amorphous In-Ga oxide (In:Ga = 3:1), O atom (bonded to 2 In and 1 Ga; 3.82 Å from the defect) at an O vacancy holding one H (charge +1; as H on metal; the missing O was bonded to 1 In and 2 Ga; nearest metals Ga at 2.1 Å, In at 2.3 Å, Ga at 2.7 Å, Ga at 3.3 Å and In at 3.5 Å); r2SCAN (remark: such values missed their lab check; a learned potential made the glass); electric quadrupole coupling constant C_Q of the O-17 nucleus: 5.77 MHz; asymmetry ηQ of the quadrupole coupling tensor: 0.22
gaseous Ti(NMe2)3, name: tris(dimethylamido)titanium; ωB97X-D3(BJ); zero point energy (ZPE): 6.689 eV
zinc blende GaAs in F4̄3m, cubic, vacant Ga site (Vac(Ga)), charge 0, spin 3/2, about C3v symmetry, nucleus: Ga with 4 As at 2.45 to 2.47 Å, 4.63 Å from the atom with the most spin, mean of 6 alike; r2SCAN on HSE06 geometries (remark: the isotropic part lacks core polarization; in a test radical the isotropic part was over 25% off the all-electron value); isotropic hf interaction constant a of ⁶⁹Ga: -7.08 MHz; ⁶⁹Ga anisotropic hyperfine parameter b (A∥ = a + 2b): 2.41 MHz
Ir in Fm-3m, free-standing 1.69 nm diameter [110] nanowire, 43 atoms per repeat; r2SCAN; g(EF), electronic density of states per atom at the Fermi level: 1.20 states/(eV atom)
bixbyite In₂O₃, N at the O position (N(O)), charge state -1, C1 symmetry; PBEsol at r2SCAN's lattice; average N–In bond length over 4 bonds to the defect N: 2.132 angstrom
third intermediate in the aqueous cleavage of the Si-Si bond of SiH3-SiH3 (a cluster model of silicon) by water (helped by ethylenediamine), 3 further explicit waters, etchant at 1 mol/L, associative path; at this point: with the bond broken and a new group on the center; ωB97M-V/SMD//B3LYP-D4; IAO partial charge of the central Si: 1.02 e; net atomic charge of the leaving Si from IAO population analysis: -0.29 e; Si–O Wiberg index for the newly created bond: 0.89
RhSi in P2₁3, cubic, randomly located rhodium vacancy defects (V_Rh), 12% of Rh sites, equivalent to 6.2 per 100 total lattice sites; PBEsol; r.m.s. atomic displacement √⟨u²⟩ relative to the lattice sites: 0.11 angstrom; largest principal strain against the perfect crystal at equal volume (in any cell, uncertain by up to 2 points): 0.2 %
Ga_Sn in free-standing monolayer 1T-SnSe₂; r2SCAN+rVV10 (remark: one charge is never the lowest in HSE06 (negative U); such values missed their lab check); transition level ε(0/+) measured from the VBM: 0.52 eV; transition level ε(0/+) measured down from the CBM: 0.58 eV; (+1/0) charge transition level relative to the vacuum level: -5.82 eV; transition level ε(-/0) measured from the VBM: 0.39 eV; transition level ε(-/0) measured down from the CBM: 0.72 eV; (0/-1) charge transition level relative to the vacuum level: -5.95 eV
ZnGaInO₄ in P2/m, monoclinic, Sn-Zn pair (Sn(In)–Zn(Ga)), Ga and Zn ordered in rows, charge +1, spin 1/2, on the In site with 6 O at a mean 2.19 Å, about Cs symmetry, nucleus: O with 1 Ga at 1.94 Å and 2 Zn at 2.06 to 2.07 Å, with the most spin; HSE06; net p-electron spin within the atom's projector augmented-wave sphere: 0.649 electrons
gas-phase dissociative ionization e⁻ + TaF4(OtBu) → TaF4 + OtBu⁺ (rearranged) + 2 e⁻; ωB97M-V//ωB97X-D3(BJ) (remark: not checked against measurements); Eth (thermochemical, 0 K): 10.60 eV
gaseous As(SiH3), name: (silyl)arsenic; ωB97M-V//ωB97X-D3(BJ) (remark: the singlet is spin-contaminated, so the true gap is probably about twice this); electronic energy difference (singlet minus triplet): 0.33 eV
CH₂N* → CH₂* + N* on the Si-terminated tetragonal WSi₂(112) surface; harmonic transition-state theory on RPBE//rev-vdW-DF2 (remark: the surface itself rearranges); log10 k_fwd (s⁻¹) at 200 °C: 2.3; log10 k_fwd (s⁻¹) at 300 °C: 4.2; log10 k_fwd (s⁻¹) at 400 °C: 5.6; base-10 logarithm of the per-site reverse rate constant in s⁻¹ at 300 °C and unit coverages: 0.3
neutral hydrolysis of the P–O bond in PO(OH)₂-OSi(OH)₃ (a cluster model of phosphosilicate glass) in aqueous solution, model with 3 extra explicit waters, reacting associatively in pure water; ωB97M-V/C-PCM//B3LYP-D4 (remark: this method missed its lab check; in ωB97M-V/SMD it lies below a neighboring minimum, so is no barrier from that side); relative Gibbs energy of TS2 (hydrogen transfer, 25 °C, separated reactants as zero): 95.6 kJ/mol
oxygen interstitial (O_i) in amorphous Ga₂O₃, EF at the CBM, referenced to ½O₂; DD-PBE0 (remark: a learned potential made the glass; not checked against measurements, and a related check on crystals missed); standard deviation of the formation energy over sites, charge state 0: 0.26 eV; standard deviation of the formation energy over sites, charge state -2: 0.42 eV
bare α-Al2O3(1-102), recoil ejection of Al from the surface, outward normal impulse on the aluminum atom, bound to the surface via 5 oxygen neighbors and recessed 0.41 Å from the highest atom, 1.22 nm² simulation cell at 0 K; r2SCAN molecular dynamics (remark: not checked against measurements); recoil energy threshold: 19.6 eV; ratio of the recoil energy threshold to the removal energy with atoms held fixed: 1.24
the aqueous cleavage of the Si-C bond of Si(OH)3-C≡CH (a cluster model of a low-k film, as made or after a plasma) by water, 3 further explicit waters, in pure water, associative path; r2SCAN-D4/SMD//B3LYP-D4 (remark: this method missed its lab check; the change with temperature is unreliable); lg(k/s⁻¹) per bond from Eyring theory in pure H2O at 80 °C: -3.2; lg(k/s⁻¹) per bond from Eyring theory in pure H2O at 160 °C: -1.9